Relaxed structures from a DFT study of interstitial H in amorphous In-W oxide (In:W = 5:1)

They can include metastable forms and reference structures, such as a clean host or a free molecule. Learned potentials proposed many of the starting structures, and made any amorphous part.

A periodic cell (HIn50O105W10, charge +1), relaxed in r2SCAN:
166
Lattice="13.1715 0 0 0 13.1715 0 0 0 13.1715" pbc="T T T"
In 8.264 2.704 0.091
W 6.541 10.024 0.108
O 8.197 10.915 0.081
In 1.793 10.573 0.238
In 1.595 0.69 0.479
In 11.788 9.409 0.544
O 2.431 3.139 0.613
O 9.664 4.121 0.564
O 6.549 0.505 0.779
O 12.773 1.665 0.837
O 3.333 12.517 0.778
O 12.261 4.823 1.012
In 0.53 6.256 0.981
H 6.102 3.724 1.065
O 3.981 6.782 1.19
In 6.212 7.035 1.159
In 8.573 12.668 1.236
O 5.673 10.935 1.379
O 6.835 3.262 1.519
O 4.527 1.955 1.646
O 7.389 8.753 1.569
O 13.074 10.781 1.658
O 10.079 6.836 1.778
O 13.016 8.047 1.831
O 2.575 9.964 2.05
O 10.371 13.121 2.28
In 10.412 4.861 2.4
O 1.536 1.012 2.533
W 6.1 1.409 2.464
O 1.851 5.711 2.543
O 10.603 9.737 2.484
In 3.943 11.503 2.531
W 12.607 2.093 2.576
O 7.95 1.306 2.744
In 2.791 2.739 2.674
O 5.699 5.8 2.765
O 11.036 2.865 2.852
W 3.68 6.043 2.878
O 8.028 11.564 2.931
In 11.664 11.684 2.911
O 0.657 3.333 3.185
In 11.366 7.807 3.22
In 8.594 9.537 3.18
In 0.908 9.647 3.252
O 5.482 13.096 3.302
O 3.723 4.347 3.742
O 12.453 0.768 3.764
O 8.692 5.063 3.782
O 11.691 5.815 3.803
O 5.86 2.599 3.938
In 6.727 4.558 4.037
O 3.712 7.267 4.047
In 9.524 0.605 4.059
O 4.823 10.343 4.173
In 0.405 5.151 4.25
O 9.492 7.684 4.303
O 0.224 11.501 4.283
O 3.041 12.064 4.383
In 6.623 11.664 4.511
In 1.396 0.143 4.556
O 3.161 1.938 4.577
O 1.07 7.06 4.693
O 12.541 8.923 4.671
O 10.635 11.931 4.864
O 2.193 9.52 5.093
O 7.934 10.062 5.168
W 9.231 6.201 5.391
O 7.978 13.161 5.482
W 4.409 2.843 5.59
W 3.583 10.535 5.581
O 10.137 1.786 5.661
O 5.556 4.254 5.807
In 12.113 10.717 5.822
O 10.241 4.829 5.927
O 7.46 5.918 5.854
O 0.251 4.298 6.1
O 0.701 1.27 6.153
W 0.556 7.875 6.227
O 5.203 1.472 6.332
O 5.433 11.534 6.286
In 9.069 11.509 6.285
In 11.816 0.96 6.643
O 12.398 6.901 6.841
O 4.235 9.214 6.781
O 9.512 7.145 6.901
O 2.879 11.668 6.934
O 3.288 3.317 6.954
O 0.286 9.573 7.003
In 8.566 1.423 7.092
O 10.516 10.245 7.23
In 11.807 4.807 7.29
O 1.903 7.423 7.272
O 12.607 12.22 7.327
In 1.169 2.927 7.403
In 4.912 13.014 7.642
In 5.979 9.906 7.737
O 9.981 13.115 7.699
In 6.643 5.991 7.776
In 9.072 8.87 7.924
O 12.135 2.675 7.972
O 7.906 10.737 7.988
O 4.627 6.176 8.054
O 7.094 8.081 8.133
O 6.874 0.618 8.22
In 1.125 11.116 8.17
O 8.353 2.982 8.484
In 3.503 7.93 8.507
O 1.664 4.583 8.742
In 3.715 4.485 8.84
In 11.088 11.67 8.817
O 3.756 1.077 8.928
O 10.774 5.359 8.938
O 5.43 11.562 9.107
O 2.391 9.808 9.246
O 1.26 1.87 9.364
In 7.45 12.145 9.528
O 5.498 3.778 9.609
O 5.054 8.977 9.551
In 6.79 2.173 9.736
O 7.58 5.843 9.691
O 12.685 10.544 9.678
O 1.461 12.487 9.721
O 9.795 8.652 9.813
In 9.268 4.27 9.909
In 12.404 2.234 10.018
W 2.5 0.671 10.162
O 2.54 7.163 10.222
In 10.995 7.053 10.255
O 12.997 7.122 10.296
In 6.663 7.827 10.33
O 9.428 11.687 10.261
O 11.723 0.172 10.397
In 4.064 10.572 10.524
In 1.144 5.473 10.602
In 1.061 8.776 10.575
O 7.628 0.582 10.833
O 10.474 2.649 10.923
O 3.071 4.084 11.061
O 5.144 6.601 11.12
O 3.648 12.596 11.072
In 9.756 0.553 11.163
O 12.99 3.899 11.168
In 6.313 4.952 11.333
O 7.714 3.408 11.352
O 10.162 5.557 11.488
In 12.591 11.617 11.482
O 7.558 9.114 11.648
In 9.495 9.938 11.561
O 2.267 1.567 11.801
O 4.833 1.847 11.903
O 2.938 9.453 11.978
O 5.725 11.132 11.958
In 3.546 7.396 12.201
O 0.229 9.616 12.29
O 10.529 8.241 12.42
W 3.688 3.16 12.45
In 11.38 4.025 12.471
O 1.719 6.33 12.535
O 0.985 12.3 12.541
O 10.94 11.073 12.608
In 4.982 13.015 12.711
O 7.356 6.095 12.912
O 4.941 4.316 13.012
O 5.425 8.572 13.03
O 9.306 0.958 13.114
In 9.331 6.623 13.097

A periodic cell (HIn50O105W10, charge +1), relaxed in HSE06:
166
Lattice="13.1715 0 0 0 13.1715 0 0 0 13.1715" pbc="T T T"
In 8.297 2.736 0.072
W 6.531 10.04 0.122
O 8.176 10.924 0.1
In 1.778 10.556 0.237
In 1.595 0.677 0.477
In 11.782 9.41 0.537
O 2.461 3.115 0.598
O 9.686 4.141 0.556
O 6.52 0.465 0.81
O 12.795 1.67 0.841
O 3.318 12.513 0.806
O 12.254 4.874 0.948
H 6.101 3.664 1.019
In 0.528 6.278 0.974
O 4.011 6.784 1.16
In 6.241 7.044 1.154
In 8.543 12.681 1.242
O 5.643 10.899 1.396
O 6.836 3.211 1.472
O 7.384 8.768 1.576
O 4.537 1.941 1.669
O 13.036 10.772 1.665
O 10.034 6.823 1.804
O 12.994 8.057 1.81
O 2.537 9.984 2.056
O 10.337 13.096 2.293
In 10.423 4.866 2.402
O 1.538 1.021 2.531
W 6.103 1.397 2.472
O 1.858 5.772 2.523
O 10.584 9.718 2.5
W 12.645 2.1 2.57
In 3.923 11.493 2.553
In 2.812 2.728 2.661
O 5.712 5.811 2.743
O 7.939 1.305 2.768
O 11.093 2.892 2.824
W 3.687 6.057 2.844
O 7.997 11.584 2.936
In 11.633 11.67 2.906
O 0.689 3.344 3.168
In 11.364 7.794 3.207
In 8.578 9.575 3.158
In 0.882 9.664 3.251
O 5.483 13.109 3.328
O 12.456 0.774 3.736
O 3.716 4.367 3.666
O 11.777 5.811 3.707
O 8.675 5.067 3.821
O 5.864 2.613 3.931
In 6.702 4.581 4.045
O 3.747 7.259 4.02
In 9.501 0.569 4.068
O 4.809 10.373 4.196
In 0.439 5.144 4.252
O 9.522 7.654 4.34
O 0.192 11.497 4.276
O 3.016 12.063 4.392
In 1.371 0.125 4.549
In 6.602 11.661 4.527
O 3.182 1.956 4.567
O 1.103 7.029 4.747
O 12.558 8.9 4.666
O 10.621 11.891 4.854
O 2.201 9.517 5.083
O 7.926 10.065 5.137
W 9.195 6.215 5.412
O 7.982 13.138 5.501
W 4.423 2.819 5.588
W 3.56 10.531 5.602
O 10.146 1.748 5.655
O 5.511 4.256 5.778
In 12.103 10.707 5.818
O 10.289 4.905 5.888
O 7.421 5.902 5.873
O 0.693 1.273 6.134
O 0.257 4.297 6.103
W 0.552 7.873 6.234
O 5.228 1.473 6.338
O 5.408 11.547 6.313
In 9.064 11.482 6.271
In 11.826 0.958 6.65
O 4.24 9.225 6.792
O 12.402 6.906 6.851
O 9.415 7.145 6.932
O 2.823 11.621 6.928
O 3.3 3.283 6.951
O 0.273 9.579 6.986
In 8.594 1.41 7.094
O 10.501 10.24 7.229
In 11.817 4.805 7.281
O 1.881 7.463 7.304
O 12.595 12.213 7.314
In 1.18 2.924 7.394
In 4.97 13.032 7.668
O 9.988 13.108 7.697
In 6.653 6.08 7.788
In 5.96 9.932 7.77
O 12.149 2.672 7.969
In 9.069 8.883 7.963
O 7.902 10.744 7.975
O 4.639 6.18 8.078
O 6.902 0.635 8.222
O 7.083 8.133 8.191
In 1.093 11.09 8.191
O 8.394 2.976 8.477
In 3.498 7.927 8.517
O 1.704 4.566 8.741
In 3.745 4.465 8.819
In 11.077 11.673 8.807
O 3.744 1.026 8.926
O 10.779 5.355 8.921
O 5.467 11.577 9.138
O 2.364 9.807 9.282
O 1.263 1.853 9.354
In 7.491 12.161 9.515
O 5.488 3.742 9.649
O 5.023 8.991 9.563
In 6.841 2.195 9.725
O 7.564 5.857 9.687
O 12.653 10.577 9.678
O 1.449 12.484 9.719
O 9.838 8.649 9.821
In 9.279 4.28 9.899
In 12.411 2.238 10.012
W 2.488 0.654 10.155
In 11.016 7.041 10.231
O 2.551 7.157 10.228
O 13.009 7.113 10.298
O 9.44 11.681 10.262
O 11.724 0.194 10.422
In 6.63 7.854 10.37
In 4.052 10.573 10.543
In 1.164 5.465 10.589
In 1.085 8.743 10.61
O 7.688 0.607 10.789
O 10.49 2.668 10.928
O 12.992 3.911 11.131
O 3.07 4.059 11.057
O 5.15 6.605 11.14
O 3.618 12.579 11.08
In 9.777 0.566 11.176
O 7.738 3.436 11.342
In 6.323 4.961 11.325
O 10.171 5.573 11.469
In 12.584 11.618 11.481
O 7.55 9.168 11.622
In 9.497 9.93 11.561
O 2.254 1.544 11.79
O 4.811 1.806 11.917
O 2.943 9.438 12.001
O 5.694 11.14 11.995
In 3.546 7.383 12.209
O 0.228 9.614 12.283
W 3.693 3.139 12.43
In 11.395 4.054 12.44
O 1.71 6.347 12.525
O 10.508 8.246 12.45
O 10.943 11.055 12.593
O 0.959 12.281 12.574
In 4.944 13.002 12.739
O 7.374 6.116 12.9
O 4.955 4.276 12.978
O 5.465 8.571 13.017
O 9.271 0.96 13.112
In 9.354 6.605 13.102

A periodic cell (HIn50O105W10, charge -1), relaxed in r2SCAN:
166
Lattice="13.1715 0 0 0 13.1715 0 0 0 13.1715" pbc="T T T"
In 8.268 2.749 0.137
W 6.531 9.918 0.095
In 1.85 10.602 0.221
In 1.741 0.715 0.495
O 2.411 3.108 0.65
O 9.793 3.965 0.606
In 11.814 9.479 0.574
O 3.506 12.54 0.673
O 6.506 0.386 0.815
O 12.818 1.669 0.831
O 12.35 4.891 1.011
In 0.613 6.333 1.025
In 6.17 6.957 1.182
In 8.657 12.554 1.186
O 3.967 6.786 1.308
O 5.727 10.802 1.398
O 7.473 8.63 1.506
O 6.824 3.111 1.551
O 10.186 6.885 1.642
O 13.074 10.838 1.69
O 4.473 1.943 1.85
O 13.052 8.105 1.879
O 2.59 10.054 2.058
W 6.116 1.332 2.345
In 10.478 4.929 2.331
O 10.343 13.155 2.273
O 1.579 1.011 2.538
O 10.594 9.777 2.499
In 4 11.573 2.504
W 12.641 2.096 2.557
O 1.894 5.69 2.601
In 2.778 2.794 2.775
O 7.891 1.257 2.935
O 11.099 2.907 2.859
O 5.732 5.822 2.874
O 8.015 11.501 2.876
In 11.681 11.748 2.943
W 3.724 6.049 3.005
O 0.679 3.339 3.199
In 11.316 7.846 3.237
In 8.566 9.486 3.202
In 6.956 4.235 3.33
In 0.914 9.693 3.266
O 5.493 13.062 3.323
O 12.456 0.742 3.709
O 8.758 5.036 3.711
O 11.691 5.864 3.791
O 3.756 4.38 3.89
O 5.822 2.629 4.031
In 9.538 0.648 4.096
In 0.393 5.181 4.232
O 3.727 7.295 4.153
O 9.319 7.642 4.169
O 4.825 10.328 4.156
O 0.248 11.53 4.321
O 3.061 12.053 4.38
In 6.653 11.704 4.518
In 1.457 0.185 4.574
O 3.086 1.947 4.657
O 1.06 7.091 4.688
O 12.52 8.947 4.696
O 10.645 11.99 4.876
O 2.191 9.528 5.103
O 7.948 10.106 5.189
W 9.126 6.208 5.421
O 7.985 0.014 5.519
W 4.55 2.746 5.573
W 3.616 10.522 5.568
O 10.11 1.848 5.699
In 12.124 10.75 5.839
O 10.158 4.845 5.962
O 0.642 1.283 6.132
O 0.172 4.299 6.05
O 7.504 5.906 6.072
O 5.098 1.232 6.24
W 0.589 7.901 6.235
O 5.708 3.926 6.329
O 5.46 11.487 6.279
In 9.074 11.559 6.317
In 11.792 0.992 6.679
O 9.719 7.303 6.724
O 4.249 9.205 6.773
O 3.287 3.258 6.924
O 12.475 6.899 6.89
O 2.912 11.68 6.945
O 0.289 9.588 7.027
In 8.531 1.495 7.14
O 1.967 7.452 7.243
O 10.534 10.307 7.239
In 1.186 2.961 7.306
In 11.764 4.84 7.283
O 12.614 12.241 7.351
O 10.016 0.006 7.686
In 6.051 9.866 7.699
In 4.847 12.93 7.668
In 6.633 5.068 7.913
In 9.119 8.885 7.895
O 12.116 2.727 7.982
O 7.941 10.827 8.015
O 4.742 6.063 8.12
O 6.866 0.649 8.238
O 7.205 8.154 8.157
In 1.125 11.139 8.178
O 8.1 3.267 8.351
In 3.609 7.811 8.464
In 3.655 4.413 8.748
O 1.601 4.635 8.664
In 11.075 11.714 8.84
O 3.784 1.093 8.958
O 10.77 5.405 8.974
O 5.404 11.48 9.066
O 2.366 9.817 9.24
O 1.29 1.916 9.293
O 5.059 8.915 9.528
O 5.514 3.778 9.55
In 7.396 12.183 9.562
O 7.593 5.759 9.749
O 12.649 10.605 9.72
O 1.388 12.539 9.716
H 8.752 1.229 9.756
In 6.695 2.082 9.841
O 9.889 8.748 9.785
In 9.256 4.311 9.949
In 12.472 2.344 10.023
W 2.475 0.696 10.144
O 2.574 7.175 10.205
In 6.721 7.755 10.181
In 11.004 7.107 10.298
O 13.013 7.163 10.345
O 9.373 11.771 10.306
O 11.788 0.267 10.435
In 4.038 10.512 10.455
In 1.184 5.52 10.56
In 1.095 8.798 10.601
O 10.553 2.823 10.943
O 6.65 0.317 11.007
O 3.002 4.104 10.967
O 3.595 12.552 11.006
In 9.818 0.703 11.077
O 5.226 6.605 11.148
O 13.043 3.994 11.186
O 7.678 3.324 11.364
In 6.339 4.939 11.426
In 9.5 9.997 11.54
In 12.608 11.692 11.518
O 10.071 5.692 11.563
O 2.22 1.593 11.755
O 7.71 8.766 11.769
O 5.704 10.892 11.912
O 4.757 1.978 12.019
O 2.941 9.429 11.967
In 3.598 7.377 12.186
O 0.252 9.673 12.309
W 3.606 3.282 12.444
O 10.604 8.36 12.392
In 5.132 13.013 12.411
In 11.402 4.206 12.456
O 1.784 6.342 12.554
O 10.94 11.154 12.639
O 1.017 12.336 12.596
O 9.091 0.884 12.974
O 4.787 4.485 12.99
O 7.396 5.894 13.102
In 9.161 6.986 13.057
O 5.389 8.476 13.075
O 8.171 10.868 13.162

A periodic cell (HIn50O105W10, charge -1), relaxed in HSE06:
166
Lattice="13.1715 0 0 0 13.1715 0 0 0 13.1715" pbc="T T T"
O 8.146 10.903 0.002
In 8.304 2.773 0.136
W 6.516 9.955 0.082
In 1.804 10.551 0.22
In 1.766 0.69 0.487
O 2.457 3.098 0.642
O 9.78 4.065 0.581
In 11.779 9.466 0.576
O 3.528 12.602 0.698
O 6.519 0.409 0.835
O 12.858 1.676 0.822
O 12.346 4.918 0.963
In 0.598 6.355 1.01
O 3.991 6.784 1.238
In 6.214 7.006 1.161
In 8.63 12.566 1.197
O 5.696 10.821 1.382
O 7.444 8.69 1.519
O 6.88 3.107 1.565
O 10.176 6.853 1.709
O 13.02 10.819 1.699
O 4.524 1.987 1.876
O 13.027 8.111 1.868
O 2.549 10.099 2.059
O 10.305 13.132 2.301
W 6.139 1.339 2.36
In 10.509 4.909 2.368
O 1.595 1.03 2.535
W 12.697 2.098 2.539
O 10.574 9.755 2.529
In 3.988 11.588 2.507
O 1.893 5.768 2.574
In 2.813 2.792 2.771
O 11.158 2.909 2.807
O 5.748 5.841 2.808
W 3.733 6.081 2.938
O 7.994 11.52 2.888
In 11.642 11.729 2.948
O 7.88 1.279 2.996
O 0.718 3.356 3.178
In 8.549 9.504 3.197
In 6.955 4.266 3.309
In 11.32 7.837 3.253
In 0.889 9.715 3.268
O 5.5 13.088 3.33
O 12.473 0.742 3.663
O 8.757 5.034 3.727
O 11.772 5.863 3.749
O 3.751 4.43 3.803
In 9.513 0.61 4.123
O 5.83 2.677 4.058
O 3.77 7.32 4.077
In 0.449 5.183 4.232
O 9.319 7.634 4.193
O 4.808 10.373 4.165
O 0.208 11.524 4.318
O 3.039 12.069 4.378
In 6.631 11.702 4.526
In 1.428 0.165 4.562
O 3.126 1.99 4.661
O 1.104 7.07 4.748
O 12.537 8.927 4.704
O 10.629 11.959 4.883
O 2.195 9.544 5.086
O 7.931 10.111 5.17
W 9.104 6.225 5.436
O 7.982 13.16 5.549
W 4.584 2.717 5.592
W 3.598 10.528 5.581
O 10.111 1.809 5.708
In 12.109 10.741 5.848
O 10.189 4.898 5.921
O 0.194 4.295 6.045
O 0.631 1.28 6.106
O 7.495 5.875 6.084
O 5.123 1.211 6.249
W 0.579 7.9 6.25
O 5.445 11.491 6.298
In 9.056 11.529 6.318
O 5.698 3.899 6.387
In 11.796 0.983 6.689
O 9.656 7.309 6.749
O 4.245 9.211 6.759
O 3.296 3.225 6.929
O 12.475 6.898 6.899
O 2.884 11.648 6.942
O 0.277 9.595 7.018
In 8.544 1.467 7.16
In 11.775 4.818 7.249
O 10.513 10.3 7.248
In 1.2 2.946 7.293
O 1.941 7.497 7.284
O 12.6 12.233 7.346
O 10.023 0.001 7.696
In 6.027 9.874 7.715
In 4.884 12.927 7.697
In 6.63 5.063 7.927
In 9.097 8.893 7.935
O 12.131 2.714 7.973
O 7.927 10.826 8.02
O 4.737 6.041 8.133
O 7.184 8.182 8.186
In 1.089 11.122 8.206
O 6.882 0.642 8.265
O 8.12 3.235 8.367
In 3.611 7.78 8.465
In 3.67 4.376 8.732
O 1.629 4.613 8.661
In 11.052 11.714 8.838
O 10.764 5.37 8.927
O 3.77 1.055 8.95
O 5.412 11.474 9.088
O 1.293 1.899 9.28
O 2.323 9.835 9.29
O 5.011 8.919 9.517
O 5.526 3.76 9.559
In 7.4 12.175 9.585
O 7.597 5.756 9.738
O 12.608 10.642 9.723
O 1.377 12.543 9.719
H 8.765 1.218 9.785
O 9.902 8.709 9.799
In 6.721 2.08 9.86
In 9.266 4.288 9.93
In 12.479 2.329 10.01
W 2.467 0.683 10.139
In 11.024 7.066 10.212
O 2.583 7.161 10.206
In 6.687 7.78 10.19
O 13.019 7.144 10.327
O 9.371 11.762 10.313
O 11.79 0.282 10.475
In 1.197 5.505 10.545
In 4.016 10.512 10.468
In 1.118 8.751 10.636
O 10.565 2.821 10.944
O 6.648 0.319 11.012
O 3.004 4.092 10.967
O 3.576 12.552 11.006
In 9.829 0.697 11.1
O 13.05 3.981 11.152
O 5.233 6.611 11.153
O 7.692 3.34 11.374
In 6.353 4.951 11.404
O 10.144 5.665 11.508
In 9.479 9.974 11.547
In 12.599 11.686 11.525
O 2.209 1.577 11.744
O 7.602 8.956 11.661
O 5.637 10.938 11.943
O 4.741 1.956 12.005
O 2.93 9.406 11.985
In 3.603 7.364 12.192
O 0.228 9.642 12.304
W 3.62 3.27 12.427
In 11.435 4.179 12.439
In 5.126 13.02 12.418
O 1.755 6.378 12.535
O 10.526 8.346 12.451
O 10.936 11.118 12.619
O 1.002 12.3 12.634
O 4.816 4.453 12.947
O 9.106 0.904 12.995
O 7.416 5.966 13.044
In 9.288 6.802 13.084
O 5.41 8.497 13.06

A periodic cell (HIn50O105W10, charge -1), relaxed in r2SCAN:
166
Lattice="13.1715 0 0 0 13.1715 0 0 0 13.1715" pbc="T T T"
W 6.57 10.056 0.083
O 8.215 10.96 0.061
In 8.242 2.776 0.231
In 1.811 10.61 0.248
In 1.615 0.721 0.477
O 2.416 3.095 0.615
O 9.705 4.16 0.602
In 11.803 9.414 0.562
O 6.568 0.493 0.715
O 3.327 12.492 0.73
O 12.787 1.664 0.874
In 0.52 6.272 0.991
O 12.354 4.736 1.091
In 6.189 7.09 1.144
O 3.917 6.864 1.191
O 5.683 10.955 1.343
In 8.636 12.687 1.25
O 7.418 8.783 1.522
O 4.49 1.833 1.565
O 6.88 3.175 1.725
O 10.329 6.831 1.681
O 13.112 10.79 1.672
O 13.059 8.068 1.871
O 2.606 10 2.062
O 10.438 13.146 2.303
W 6.124 1.399 2.367
In 10.461 4.878 2.429
O 1.552 0.983 2.55
O 10.64 9.763 2.476
In 3.973 11.552 2.526
W 12.63 2.097 2.614
O 1.825 5.737 2.555
In 2.847 2.676 2.673
O 5.667 5.878 2.734
O 7.951 1.101 2.803
O 11.061 2.871 2.902
W 3.669 6.066 2.861
O 8.059 11.541 2.913
In 11.697 11.683 2.925
O 0.695 3.313 3.221
In 8.6 9.551 3.175
O 5.492 13.047 3.243
In 11.387 7.829 3.25
In 0.943 9.662 3.27
O 3.721 4.341 3.65
In 6.759 4.355 3.577
O 8.666 5.117 3.649
O 12.487 0.79 3.828
O 5.755 2.459 3.897
O 11.654 5.831 3.908
In 9.557 0.586 4.102
O 3.677 7.251 4.071
O 9.4 7.746 4.086
In 0.399 5.154 4.238
O 4.828 10.348 4.173
O 0.242 11.51 4.312
O 3.048 12.073 4.387
In 6.639 11.717 4.493
In 1.427 0.17 4.604
O 3.191 1.943 4.612
O 1.066 7.043 4.74
O 12.557 8.923 4.703
O 10.632 11.903 4.863
O 2.211 9.526 5.1
O 7.906 10.102 5.184
W 9.049 6.325 5.276
W 4.475 2.92 5.545
O 5.665 4.286 5.504
O 7.997 13.166 5.532
W 3.601 10.549 5.579
O 10.16 1.79 5.699
O 7.341 6.403 5.66
In 12.12 10.72 5.843
O 9.86 4.844 5.978
O 0.108 4.288 6.072
O 0.738 1.314 6.199
W 0.549 7.858 6.269
In 9.068 11.496 6.311
O 5.434 11.573 6.273
O 5.265 1.623 6.432
In 11.852 0.981 6.678
O 9.664 7.319 6.674
O 4.258 9.23 6.788
O 3.327 3.489 6.873
O 12.419 6.865 6.899
O 2.871 11.677 6.927
O 0.281 9.565 7.035
In 8.6 1.41 7.16
In 11.567 4.789 7.155
O 1.921 7.434 7.297
O 10.532 10.26 7.252
O 12.634 12.229 7.332
In 1.171 3.038 7.388
H 7.541 4.403 7.516
In 4.958 13.063 7.627
In 6.015 9.879 7.722
O 10.018 13.089 7.683
In 6.742 5.887 7.801
In 9.1 8.831 7.918
O 12.104 2.718 7.975
O 7.92 10.71 8.028
O 4.712 6.192 8.138
O 7.141 8.022 8.162
In 1.143 11.123 8.17
O 6.894 0.609 8.277
In 3.543 7.914 8.512
O 1.734 4.617 8.737
O 8.604 2.675 8.817
In 11.095 11.679 8.835
O 3.743 1.104 8.89
In 3.789 4.48 8.857
O 10.692 5.377 8.907
O 5.422 11.556 9.07
O 2.402 9.818 9.246
O 1.248 1.904 9.334
O 5.082 8.977 9.552
In 7.426 12.109 9.579
O 5.519 3.752 9.726
O 12.696 10.567 9.7
O 1.434 12.517 9.711
O 9.864 8.681 9.799
In 6.802 2.142 9.853
In 12.396 2.276 10.014
In 9.258 4.297 10.007
O 7.646 5.901 9.953
W 2.486 0.701 10.129
In 11.012 7.041 10.227
O 2.555 7.191 10.234
O 13.015 7.141 10.267
In 6.67 7.803 10.344
O 9.434 11.718 10.277
O 11.697 0.205 10.403
In 4.075 10.581 10.502
In 1.169 5.492 10.589
In 1.067 8.798 10.584
O 7.563 0.507 10.931
O 10.533 2.683 11.024
O 3.646 12.614 11.021
O 3.051 4.091 11.078
In 9.714 0.633 11.172
O 13.021 3.93 11.17
O 5.154 6.611 11.215
In 6.338 4.961 11.44
O 7.724 3.391 11.462
O 10.267 5.568 11.534
In 12.58 11.653 11.495
O 7.57 9.148 11.623
In 9.515 9.959 11.554
O 2.255 1.567 11.77
O 4.834 1.859 11.873
O 5.741 11.153 11.917
O 2.942 9.487 11.976
In 3.531 7.425 12.215
O 0.24 9.634 12.306
O 10.528 8.277 12.42
W 3.696 3.167 12.461
In 11.437 4.013 12.529
O 1.683 6.377 12.53
O 10.952 11.088 12.633
O 0.967 12.329 12.56
In 4.981 13.029 12.665
O 4.893 4.337 13.038
O 7.399 6.073 13.027
O 5.432 8.611 13.018
O 9.304 1.022 13.146
In 9.361 6.639 13.102

A periodic cell (HIn50O105W10, charge -1), relaxed in HSE06:
166
Lattice="13.1715 0 0 0 13.1715 0 0 0 13.1715" pbc="T T T"
W 6.563 10.07 0.1
O 8.197 10.968 0.075
In 8.253 2.785 0.219
In 1.802 10.597 0.248
In 1.614 0.713 0.479
O 2.446 3.055 0.604
O 9.719 4.154 0.59
In 11.798 9.418 0.554
O 6.546 0.474 0.736
O 3.315 12.497 0.762
O 12.807 1.663 0.884
O 12.343 4.79 1.03
In 0.533 6.285 0.983
In 6.214 7.105 1.144
O 3.94 6.869 1.173
In 8.612 12.687 1.268
O 5.661 10.928 1.36
O 7.412 8.799 1.535
O 4.507 1.821 1.613
O 6.903 3.143 1.721
O 10.266 6.823 1.702
O 13.081 10.777 1.679
O 13.037 8.065 1.847
O 2.573 10.021 2.067
O 10.412 13.115 2.32
W 6.13 1.378 2.383
In 10.456 4.88 2.421
O 1.836 5.776 2.544
O 10.627 9.745 2.484
O 1.553 0.997 2.556
W 12.664 2.1 2.614
In 3.96 11.544 2.55
In 2.864 2.668 2.672
O 5.678 5.869 2.697
O 7.947 1.084 2.825
W 3.68 6.071 2.834
O 11.115 2.897 2.877
O 8.041 11.533 2.922
In 11.669 11.659 2.923
O 0.717 3.33 3.207
In 11.382 7.818 3.229
In 8.595 9.554 3.179
In 0.922 9.677 3.268
O 5.499 13.042 3.261
In 6.762 4.351 3.546
O 3.729 4.352 3.589
O 8.663 5.114 3.668
O 12.491 0.798 3.811
O 11.7 5.829 3.847
O 5.788 2.457 3.905
O 3.716 7.237 4.046
In 9.542 0.546 4.113
O 9.41 7.742 4.105
In 0.413 5.15 4.239
O 4.816 10.374 4.197
O 0.211 11.504 4.306
O 3.027 12.073 4.396
In 6.626 11.701 4.509
In 1.403 0.149 4.599
O 3.226 1.967 4.609
O 12.574 8.9 4.691
O 1.098 7.008 4.786
O 10.619 11.865 4.86
O 2.221 9.518 5.082
O 7.901 10.103 5.174
W 9.028 6.342 5.283
W 4.501 2.915 5.546
O 5.653 4.291 5.475
O 8.002 13.142 5.549
W 3.578 10.542 5.597
O 10.173 1.748 5.692
O 7.327 6.417 5.651
In 12.11 10.708 5.841
O 9.884 4.883 5.961
O 0.11 4.29 6.076
O 0.736 1.316 6.181
W 0.543 7.854 6.27
In 9.064 11.475 6.307
O 5.406 11.589 6.297
O 5.292 1.642 6.447
In 11.866 0.976 6.683
O 9.609 7.329 6.69
O 4.261 9.243 6.799
O 3.346 3.479 6.867
O 12.417 6.87 6.893
O 2.807 11.624 6.913
O 0.267 9.566 7.015
In 11.57 4.783 7.146
In 8.629 1.405 7.156
O 1.894 7.473 7.326
O 10.519 10.259 7.257
O 12.621 12.222 7.32
In 1.179 3.036 7.378
H 7.486 4.448 7.52
In 5.021 13.085 7.648
O 10.021 13.087 7.692
In 6.731 5.946 7.809
In 5.998 9.901 7.753
In 9.092 8.84 7.944
O 12.117 2.706 7.971
O 7.914 10.712 8.02
O 4.7 6.201 8.153
O 7.127 8.053 8.194
In 1.111 11.096 8.189
O 6.931 0.628 8.275
In 3.534 7.917 8.522
O 1.757 4.598 8.735
O 8.595 2.743 8.751
In 3.805 4.471 8.836
In 11.087 11.682 8.829
O 3.737 1.052 8.887
O 10.708 5.367 8.899
O 5.462 11.575 9.101
O 1.254 1.887 9.325
O 2.381 9.82 9.281
O 5.06 8.991 9.559
In 7.472 12.131 9.565
O 12.671 10.594 9.701
O 1.429 12.514 9.704
In 6.855 2.176 9.828
O 5.501 3.724 9.754
O 9.88 8.659 9.804
In 12.4 2.281 10.007
In 9.259 4.316 9.994
O 7.633 5.921 9.957
W 2.477 0.683 10.119
In 11.032 7.027 10.196
O 2.559 7.187 10.239
O 13.024 7.137 10.279
O 9.448 11.703 10.277
O 11.703 0.222 10.432
In 6.656 7.824 10.37
In 4.073 10.585 10.518
In 1.181 5.486 10.578
In 1.089 8.772 10.616
O 7.64 0.547 10.877
O 10.536 2.694 11.01
O 3.621 12.598 11.033
O 13.012 3.941 11.139
O 3.036 4.066 11.066
In 9.747 0.635 11.203
O 5.16 6.62 11.225
In 6.343 4.972 11.433
O 7.737 3.415 11.455
O 10.266 5.587 11.515
In 12.58 11.655 11.497
O 7.562 9.189 11.608
In 9.516 9.948 11.552
O 2.24 1.542 11.756
O 4.808 1.825 11.893
O 2.951 9.474 11.995
O 5.714 11.162 11.956
In 3.537 7.415 12.219
O 0.245 9.633 12.301
W 3.691 3.151 12.436
O 10.51 8.288 12.448
In 11.437 4.042 12.498
O 1.688 6.38 12.521
O 10.957 11.071 12.614
O 0.948 12.313 12.593
In 4.944 13.018 12.696
O 4.889 4.309 12.999
O 7.408 6.096 13.015
O 5.466 8.613 13.013
In 9.372 6.636 13.095
O 9.276 1.014 13.156
